According to DFT (PBEsol), CaMgS$_{2}$(11-20) surface (No. 166) (7.7 Å film) has a ⟨d$_{NN}$⟩ of 2.522 Å, a film thickness t from the outermost nuclear positions of 5.948 Å and a shortest interatomic distance of 2.431 Å.